{"formula": "amorphous In-Ga-Zn oxide (In:Ga:Zn = 2:1:1)", "case": "O atom (bonded to 1 In, 1 Ga and 1 Zn; 2.76 Å from the defect) at interstitial H (charge -1; as H on metal; nearest metals Ga at 1.6 Å, In at 2.6 Å, Ga at 2.7 Å, Zn at 2.7 Å and Ga at 2.8 Å)", "xc": "HSE06 on r2SCAN geometries", "remark": "such values missed their lab check; a learned potential made the glass; usually not the lowest form at this charge", "¹⁷O QCC (C_Q) [MHz]": 5.41}
{"formula": "amorphous In-Zn-O with In:Zn = 5:1", "case": "O atom (bonded to 4 In at 2.17 to 2.30 Å), pristine structure from quench run 6", "xc": "LAK on r2SCAN geometries", "remark": "such values missed their lab check; a learned potential made the glass", "¹⁷O QCC (C_Q) [MHz]": 3.15}
{"formula": "a-InGaZnO4 (cooling rate 3 K/ps)", "case": "O atom (bonded to 2 In and 2 Ga; 3.24 Å from the defect) at an O vacancy (charge 0; the missing O was bonded to 1 In, 1 Ga and 1 Zn; nearest metals Ga at 1.6 Å, Zn at 1.6 Å, In at 1.9 Å, Ga at 3.5 Å and Ga at 3.6 Å)", "xc": "r²SCAN", "remark": "such values missed their lab check; a learned potential made the glass", "¹⁷O QCC (C_Q) [MHz]": -2.04, "quadrupolar asymmetry parameter ηQ": 0.71}
{"formula": "a-In–Ga–Zn–O with cation ratio In:Ga:Zn = 2:3:1", "case": "O atom (bonded to 3 Ga; 2.97 Å from the defect) at an O vacancy (charge 0; the missing O was bonded to 2 In and 2 Ga; nearest metals Ga at 1.6 Å, In at 2.0 Å, In at 2.2 Å, Ga at 2.2 Å and Zn at 3.5 Å)", "xc": "HSE06 on r2SCAN geometries", "remark": "such values missed their lab check; a learned potential made the glass", "¹⁷O QCC (C_Q) [MHz]": 4.75}
{"formula": "amorphous In-Ga oxide (In:Ga = 1:2)", "case": "O atom (bonded to 2 In and 1 Ga; 3.66 Å from the defect) at interstitial H (charge +1; as a hydroxyl; nearest metals Ga at 2.4 Å, Ga at 2.4 Å, Ga at 3.0 Å, Ga at 3.1 Å and In at 3.4 Å)", "xc": "LAK on r2SCAN geometries", "remark": "such values missed their lab check; a learned potential made the glass", "¹⁷O QCC (C_Q) [MHz]": 3.87}
{"formula": "amorphous Ga-Zn-O with Ga:Zn = 5:1", "case": "O atom (bonded to 3 Ga; to 3 Ga and 1 Zn without the defect; 2.89 Å from the defect) at an O vacancy (charge 0; the missing O was bonded to 3 Ga; nearest metals Ga at 1.6 Å, Ga at 1.7 Å, Ga at 2.1 Å, Zn at 2.8 Å and Ga at 3.0 Å)", "xc": "LAK on r2SCAN geometries", "remark": "such values missed their lab check; a learned potential made the glass", "¹⁷O QCC (C_Q) [MHz]": 4.11}
{"formula": "Ga2O3 with an amorphous structure", "case": "O atom (bonded to 3 Ga; 2.29 Å from the defect) at an O vacancy (charge +2; the missing O was bonded to 3 Ga; nearest metals Ga at 2.4 Å, Ga at 2.5 Å, Ga at 2.7 Å, Ga at 3.1 Å and Ga at 3.7 Å)", "xc": "r²SCAN", "remark": "such values missed their lab check; a learned potential made the glass; includes a lasting rearrangement of the glass", "¹⁷O QCC (C_Q) [MHz]": 5.47, "quadrupolar asymmetry parameter ηQ": 0.42}
{"formula": "amorphous Ga-Zn-O with Ga:Zn = 1:5", "case": "O atom (neighbours Ga at 1.80 Å (which has 4 O), Ga at 1.83 Å (4 O), Zn at 2.14 Å (3 O); 3.13 Å from the defect) at interstitial H (charge -1; as H on metal; nearest metals Zn at 1.6 Å, Zn at 1.8 Å, Zn at 3.1 Å, Zn at 3.2 Å and Ga at 3.3 Å)", "xc": "HSE06 on r2SCAN geometries", "remark": "such values missed their lab check; a learned potential made the glass; usually not the lowest form at this charge", "¹⁷O QCC (C_Q) [MHz]": -4.82, "quadrupolar asymmetry parameter ηQ": 0.64}
{"formula": "amorphous In-Zn oxide (In:Zn = 1:1)", "case": "O atom (bonded to 2 In and 1 Zn; 3.14 Å from the defect) at interstitial H (charge -1; as a hydroxyl; nearest metals Zn at 2.6 Å, Zn at 2.6 Å, In at 2.7 Å, In at 2.7 Å and Zn at 3.0 Å)", "xc": "r²SCAN", "remark": "such values missed their lab check; a learned potential made the glass; it may ionize in a larger cell; metals trap two of the electrons, and in HSE06 such forms are almost never as stable as charge +1; includes a lasting rearrangement of the glass", "¹⁷O QCC (C_Q) [MHz]": 5.31, "quadrupolar asymmetry parameter ηQ": 0.29}
{"formula": "a-In–Ga–Zn–O with cation ratio In:Ga:Zn = 1:2:1", "case": "O atom (bonded to 1 In and 2 Ga at 1.82 to 2.21 Å), pristine structure from quench run 6", "xc": "r2SCAN with semicore states", "remark": "such values missed their lab check; a learned potential made the glass", "¹⁷O QCC (C_Q) [MHz]": 5.21}
{"formula": "a-In–Ga–Zn–O with cation ratio In:Ga:Zn = 5:1:3", "case": "O atom (bonded to 4 In; 2.97 Å from the defect) at an O vacancy holding one H (charge +1; as H on metal; the missing O was bonded to 2 In and 2 Zn; nearest metals Zn at 1.9 Å, Zn at 2.0 Å, In at 2.2 Å, In at 2.4 Å and Ga at 3.3 Å)", "xc": "r²SCAN", "remark": "such values missed their lab check; a learned potential made the glass", "¹⁷O QCC (C_Q) [MHz]": 2.73, "quadrupolar asymmetry parameter ηQ": 0.59}
{"formula": "amorphous In-Ga-Zn oxide (In:Ga:Zn = 2:1:3)", "case": "O atom (bonded to 3 In and 1 Zn; to 2 In and 2 Zn without the defect; 2.79 Å from the defect) at an O vacancy with one H 3.6 Å away (charge -1; as H on metal; the missing O was bonded to 1 In, 2 Ga and 1 Zn; the metals nearest to the vacant site are Ga at 1.3 Å, In at 1.7 Å, Zn at 2.7 Å, Ga at 3.1 Å and Zn at 3.3 Å)", "xc": "HSE06 on r2SCAN geometries", "remark": "such values missed their lab check; a learned potential made the glass; metals trap two of the electrons, and in HSE06 such forms are almost never as stable as charge +1", "¹⁷O QCC (C_Q) [MHz]": 2.74}
{"formula": "a-In–Ga–Zn–O with cation ratio In:Ga:Zn = 2:1:2", "case": "O atom (bonded to 2 In and 2 Zn; 3.09 Å from the defect) at interstitial H (charge -1; as H on metal; nearest metals In at 1.8 Å, In at 2.2 Å, Ga at 2.7 Å, Zn at 2.8 Å and Ga at 2.9 Å)", "xc": "LAK on r2SCAN geometries", "remark": "such values missed their lab check; a learned potential made the glass; usually not the lowest form at this charge", "¹⁷O QCC (C_Q) [MHz]": -1.60}
{"formula": "amorphous In-Zn-O with In:Zn = 1:5", "case": "O atom (bonded to 1 In and 3 Zn at 1.96 to 2.16 Å), pristine structure from quench run 5", "xc": "r2SCAN with semicore states", "remark": "such values missed their lab check; a learned potential made the glass", "¹⁷O QCC (C_Q) [MHz]": 2.23}
{"formula": "amorphous Ga-Zn-O with Ga:Zn = 1:2", "case": "O atom (bonded to 4 Zn; 2.99 Å from the defect) at an O vacancy holding two H (charge 0; as two H on metals; the missing O was bonded to 1 Ga and 3 Zn; nearest metals Ga at 1.8 Å, Zn at 2.1 Å, Zn at 2.2 Å, Zn at 3.1 Å and Zn at 3.2 Å)", "xc": "r²SCAN", "remark": "such values missed their lab check; a learned potential made the glass; includes a lasting rearrangement of the glass", "¹⁷O QCC (C_Q) [MHz]": 1.31, "quadrupolar asymmetry parameter ηQ": 0.51}
{"formula": "amorphous In-Zn-O with In:Zn = 2:1", "case": "O atom (bonded to 3 In; 2.67 Å from the defect) at interstitial H (charge -1; as H on metal; nearest metals Zn at 1.7 Å, In at 2.1 Å, In at 2.2 Å, In at 3.0 Å and In at 3.0 Å)", "xc": "HSE06 on r2SCAN geometries", "remark": "such values missed their lab check; a learned potential made the glass; usually not the lowest form at this charge", "¹⁷O QCC (C_Q) [MHz]": 4.45}